Calculated properties

* HfO2 in Pca21, Sr on Hf's site next to interstitial H, charge 0, spin 1/2, about C1 symmetry, nucleus: Hf with 7 O at 2.02 to 2.24 Å, 3.1 Å from the atom with the most spin: r²SCAN on HSE06 geometries (remark: this charge is never the stable one; the electron may be partly the host's own) atomic spin population (Voronoi partitioning) -0.005 electrons
* 4H-SiC in P63mc, B on Si's site next to Cl on C's site, 4H polytype, charge -1, spin 1/2, on the hexagonal site of C and the quasi-cubic site of Si, about C1 symmetry, nucleus: Si with 4 C at 1.88 to 1.89 Å, 2.68 Å from the atom with the most spin: r²SCAN on HSE06 geometries atomic spin population (Voronoi partitioning) 0.058 electrons